Simulation summary

Compound  Space group  Theory  Result
Cl6 Cs2 Hg1 Nb1  C2/m, No. 12  r2SCAN+rVV10  Cs 5p PDOS per atom integrated over occupied states 6.0; centroid of the occupied Cs 5p PDOS (E_VBM = 0) -8.54 eV; Hg 5d PDOS per atom integrated over occupied states 10; centroid of the occupied Hg 5d PDOS (E_VBM = 0) -5.35 eV; Nb 4d PDOS per atom integrated over occupied states 3.5; Cl 3p PDOS per atom integrated over occupied states 5.5
C21H40N8O11  P1, No. 1  r2SCAN+rVV10  N 2p PDOS per atom integrated over occupied states 3.8; centroid of the occupied N 2p PDOS (E_VBM = 0) -5.18 eV
Ir2 Mg1 Zr1  P4/mmm, No. 123  r2SCAN  Zr 4d PDOS per atom integrated over occupied states 3.1; E_F-referenced center of mass of the occupied Zr 4d partial DOS -3.63 eV; Ir 5d PDOS per atom integrated over occupied states 8.2; E_F-referenced center of mass of the occupied Ir 5d partial DOS -3.13 eV
Ta2W5Mo5  C2/m  r2SCAN  Ta 5d PDOS per atom integrated over occupied states 4.0; E_F-referenced center of mass of the occupied Ta 5d partial DOS -2.65 eV; W 5d PDOS per atom integrated over occupied states 4.9; E_F-referenced center of mass of the occupied W 5d partial DOS -2.79 eV; Mo 4d PDOS per atom integrated over occupied states 5.2; E_F-referenced center of mass of the occupied Mo 4d partial DOS -2.81 eV
Li2La2Rh4B  I4/mmm  r2SCAN  B 2p PDOS per atom integrated over occupied states 2.3; E_F-referenced center of mass of the occupied B 2p partial DOS -4.15 eV
AgBiP2Se6  R-3  r2SCAN+rVV10  Se 4p PDOS per atom integrated over occupied states 4.4; centroid of the occupied Se 4p PDOS (E_VBM = 0) -2.67 eV
Ba3 Ga4 In2  P3m1, No. 156  r2SCAN  Ba 5p PDOS per atom integrated over occupied states 6.0; E_F-referenced center of mass of the occupied Ba 5p partial DOS -13.84 eV; In 5s PDOS per atom integrated over occupied states 1.1; E_F-referenced center of mass of the occupied In 5s partial DOS -5.73 eV; In 5p PDOS per atom integrated over occupied states 2.5; E_F-referenced center of mass of the occupied In 5p partial DOS -2.04 eV
Na1 P2  C2/m, No. 12  r2SCAN  P 3p PDOS per atom integrated over occupied states 3.6; centroid of the occupied P 3p PDOS (E_VBM = 0) -3.88 eV
Ca2 Cu1 N2 Rh1  Pmmm, No. 47  r2SCAN  Cu 3d PDOS per atom integrated over occupied states 9.5; E_F-referenced center of mass of the occupied Cu 3d partial DOS -2.95 eV; Rh 4d PDOS per atom integrated over occupied states 8.0; E_F-referenced center of mass of the occupied Rh 4d partial DOS -2.49 eV; N 2p PDOS per atom integrated over occupied states 4.5; E_F-referenced center of mass of the occupied N 2p partial DOS -3.68 eV
Na3Ag3CuF8  C2/m  r2SCAN+U  Ag 4d PDOS per atom integrated over occupied states 9.9; centroid of the occupied Ag 4d PDOS (E_VBM = 0) -1.17 eV; Cu 3d PDOS per atom integrated over occupied states 9.1; centroid of the occupied Cu 3d PDOS (E_VBM = 0) -3.72 eV; F 2p PDOS per atom integrated over occupied states 5.7; centroid of the occupied F 2p PDOS (E_VBM = 0) -3.63 eV
Cl4 O1 Tl1 W1  C2/m, No. 12  r2SCAN+U+rVV10  O 2p PDOS per atom integrated over occupied states 4.8; centroid of the occupied O 2p PDOS (E_VBM = 0) -4.87 eV; Cl 3p PDOS per atom integrated over occupied states 5.3; centroid of the occupied Cl 3p PDOS (E_VBM = 0) -2.85 eV
Cr3 Ge1 N1  P-4m2, No. 115  r2SCAN  Cr 3d PDOS per atom integrated over occupied states 4.9; E_F-referenced center of mass of the occupied Cr 3d partial DOS -2.59 eV; Ge 4s PDOS per atom integrated over occupied states 1.4; E_F-referenced center of mass of the occupied Ge 4s partial DOS -9.60 eV; Ge 4p PDOS per atom integrated over occupied states 3.2; E_F-referenced center of mass of the occupied Ge 4p partial DOS -3.74 eV
Ni5IrGe2  Pbam  r2SCAN  Ni 3d PDOS per atom integrated over occupied states 8.8; E_F-referenced center of mass of the occupied Ni 3d partial DOS -2.06 eV; Ir 5d PDOS per atom integrated over occupied states 8.1; E_F-referenced center of mass of the occupied Ir 5d partial DOS -3.41 eV; Ge 4s PDOS per atom integrated over occupied states 1.5; E_F-referenced center of mass of the occupied Ge 4s partial DOS -9.84 eV
Cl4 Fe1 Sr1  I4122, No. 98  r2SCAN+U+rVV10  Fe 3d PDOS per atom integrated over occupied states 6.2; centroid of the occupied Fe 3d PDOS (E_VBM = 0) -3.62 eV; Cl 3p PDOS per atom integrated over occupied states 5.7; centroid of the occupied Cl 3p PDOS (E_VBM = 0) -2.60 eV
Mo5 Ni1 Ti6  Cmmm, No. 65  r2SCAN  Ti 3d PDOS per atom integrated over occupied states 2.9; E_F-referenced center of mass of the occupied Ti 3d partial DOS -1.53 eV; Mo 4d PDOS per atom integrated over occupied states 5.5; E_F-referenced center of mass of the occupied Mo 4d partial DOS -1.74 eV; Ni 3d PDOS per atom integrated over occupied states 8.8; E_F-referenced center of mass of the occupied Ni 3d partial DOS -2.17 eV
Rb2Zn2AsP  P-6m2  r2SCAN+rVV10  Rb 4p PDOS per atom integrated over occupied states 6.0; centroid of the occupied Rb 4p PDOS (E_VBM = 0) -12.09 eV; Zn 3d PDOS per atom integrated over occupied states 10; centroid of the occupied Zn 3d PDOS (E_VBM = 0) -7.21 eV; As 4s PDOS per atom integrated over occupied states 1.8; centroid of the occupied As 4s PDOS (E_VBM = 0) -10.49 eV